Simulation summary

At the r2SCAN level, a (001)-oriented Rh2O3 surface (Immm) shows a surface energy of 1.13 J m-2.
At the r²SCAN+rVV10 level, the (0001) surface of Cs3Eu2F9 (P-3m1) shows a surface energy of 0.15 J m-2.
At the r2SCAN level, a (112)-oriented RaCdO2 surface (I4/mcm) shows a surface energy of 0.50 J m-2.
According to r2SCAN, a (10-14)-oriented rhombohedral BiAlO3 surface has a surface energy of 1.20 J m-2.
At the r2SCAN level, a (011)-oriented BaSb2Te4 surface (Pnma) shows a surface energy of 0.25 J m-2.
At the r2SCAN level, the (110) surface of Fe2RuPd (Fm-3m) shows a surface energy of 2.15 J m-2.
According to r2SCAN, the (013) surface of Ge3N4 (Imma) (remark: may be polar) has a surface energy of 1.89 J m-2.
At the r2SCAN level, a (10-14)-oriented Mn2Co3 surface (R-3m) shows a surface energy of 2.37 J m-2.
At the r²SCAN+rVV10 level, a (111)-oriented Pb3SnTe4 surface (P4/mmm) shows a surface energy of 0.37 J m-2.
According to r2SCAN, the (100) surface of Mg2Pd6Pt (P42/mnm) has a surface energy of 1.58 J m-2.
According to r²SCAN+rVV10, the (311) surface of LiCuTe (F-43m) has a surface energy of 0.46 J m-2.
According to r²SCAN+U, the (111) surface plane of miguelromeroite (Mn5(HAsO4)2(AsO4)2·4H2O) has a surface energy of 0.55 J m-2.
At the r2SCAN level, the (001) surface of LaTaON2 (Pna21) (remark: may be polar) shows a surface energy of 1.58 J m-2.
At the r²SCAN+rVV10 level, a (010)-oriented BeBr2 surface (Pca2_1) shows a surface energy of 0.10 J m-2.
According to r2SCAN, the (010) surface of Cs5CBr4 (P-1) has a surface energy of 0.16 J m-2.
According to r2SCAN, the (11-22) surface of HfNbMn3Al (P63mc) has a surface energy of 2.22 J m-2.
At the r²SCAN+rVV10 level, a (001)-oriented Cs8CrO5(N3)3F surface (P1) (no spin) (remark: perhaps lowered by a distortion) shows a surface energy of 0.23 J m-2.
According to r2SCAN, the (011) surface of Mg2NbN3 (Cmcm) has a surface energy of 1.50 J m-2.
At the r2SCAN level, a (110)-oriented Cs4Sb2IBrCl10 surface (P4mm) shows a surface energy of 0.17 J m-2.
At the r²SCAN+U level, the (01-12) surface of CrMoO3 (R-3) shows a surface energy of 1.57 J m-2.
According to r²SCAN+U, a (310)-oriented MnGeO4 surface (I4_1md) (remark: may be polar) has a surface energy of 1.38 J m-2.
At the r2SCAN level, a (110)-oriented TiMn2C surface (I4/mmm) shows a surface energy of 1.70 J m-2.
According to r2SCAN, a (106)-oriented Fe7Co3Al10 surface (P2/m) has a surface energy of 2.15 J m-2.
According to r2SCAN, a (10-10)-oriented Zr3O surface (P6_3/mcm) has a surface energy of 1.98 J m-2.
According to r2SCAN, the (11-1) surface of AuGaSe2 (C2) has a surface energy of 0.23 J m-2.
At the r2SCAN level, a (10-12)-oriented YHg2 surface (P6/mmm) shows a surface energy of 0.90 J m-2.
According to r2SCAN, the (10-17) surface of Mg2NF (R-3m) has a surface energy of 0.82 J m-2.
At the r2SCAN level, a (103)-oriented HgMnTe surface (P4/nmm) (remark: perhaps lowered by a distortion) shows a surface energy of 0.24 J m-2.
At the r2SCAN level, the (110) surface of Ir2WO6 (P42/mnm) shows a surface energy of 1.42 J m-2.
According to r2SCAN, a (023)-oriented NbNiSi surface (Cmcm) has a surface energy of 2.61 J m-2.
According to PBEsol, a (011)-oriented Na2FeN2 surface (Ibam) (remark: perhaps lowered by a distortion) has a surface energy of 0.45 J m-2.
According to r2SCAN, a (310)-oriented Mg2ZnTe3 surface (Cmc2_1) has a surface energy of 0.32 J m-2.